Simulation summary

- Al2SiS [I-42d], (110) surface, 7.8 Å thick layer: r2SCAN+D4 conduction band minimum below the vacuum level 4.3 eV
- LiCdBO3 [P-1], (110) surface, 4.4 Å thick layer: GAM conduction band minimum below the vacuum level 2.7 eV
- Ge11C [C2]: PET-MAD-S 1.6 (machine-learned potential) Debye characteristic temperature from elastic data 337.8 K
- Sr2CuAgZn [Cm]: LDA electronic density of states near the Fermi level (within about 0.4 eV) 0.564 states/eV per atom
- BaSO4 [Pnma], (100) surface, 8.8 Å film: PBEsol IP 6.1 eV
- ScTiIrNi [F-43m], (110) surface, 6.6 Å thick layer: HSE06 electronic density of states near the Fermi level (within about 0.2 eV) 0.601 states/eV per atom
- MgCoCrS4 [Imma], niobium-on-chromium substitution (Nb(Cr)), 1-in-4 replacement: r2SCAN unit-cell edge length a 7.104 Å, b 7.153 Å, unit-cell edge length c 9.926 Å, mean dopant–neighbour distance over the 6 closest atoms 2.489 Å, volume change per atom 1.605 %
- SrCaAu2Zn2 [P-3m1], (11-20) surface, 9.0 Å film: r2SCAN+SOC electronic density of states near the Fermi level (within about 0.2 eV) 0.515 states/eV per atom
- Na2SO3 [P-3], neutral antisite sodium on the sulfur sublattice (Na(S)), 36-atom simulation cell, with respect to the elemental phases: SevenNet-l3i5 (machine-learned potential) E_f 6.0 eV
- MnNi5 [Cmmm], (010) surface, 10.5 Å film: HSEsol electronic density of states near the Fermi level (within about 0.2 eV) 0.265 states/eV per atom, spin polarization around the Fermi energy -18.11 %, maximum local spin moment 3.761 μ_B
- Ni10InSn5 [Immm]: PBEsol bulk modulus B0 158 GPa
- AgAl [Pmmn], (001) surface, 9.4 Å thick layer: r2SCAN mean nearest-neighbour distance 2.665 Å, slab thickness d between the centres of the outermost atoms 8.239 Å, minimum distance between any two atoms 2.635 Å
- Ag6GeSO8 [I41/amd], Cd substituting for Ag (4-fold site), 1 in 12: PBEsol substitution energy -1.2 eV
- BaIn [Cmcm], (010) surface, 18.7 Å thick layer: r2SCAN mean nearest-neighbour distance 3.395 Å, slab thickness d between the centres of the outermost atoms 17.24 Å, minimum distance between any two atoms 3.193 Å
- LaIr2SnSb [Cmme], gallium-on-tin substitution (Ga(Sn)), 1-in-6 replacement: PET-OMAD-S (machine-learned potential) substitution energy -0.2 eV
- ZnO2 [Pa-3], (001) surface, 9.8 Å thick layer: HSE12 (remark: doubtful: it includes the strain energy of another functional's geometry) surface energy 0.7 J/m²